Calculated properties

- low-density non-crystalline InGaZnO4 (mass density 5.53 g/cm³), Ga atom (bonded to 4 O; 3.50 Å from the defect) at an O vacancy holding one H (charge +1; as H on metal; the missing O was bonded to 1 In, 1 Ga and 1 Zn; nearest metals Ga at 1.7 Å, Zn at 2.0 Å, In at 2.3 Å, Ga at 2.8 Å and Ga at 3.3 Å): r2SCAN (remark: such values missed their lab check; a learned potential made the glass; includes a lasting rearrangement of the glass) quadrupole coupling C_Q of ⁷¹Ga -15.1 MHz, field-gradient asymmetry η 0.40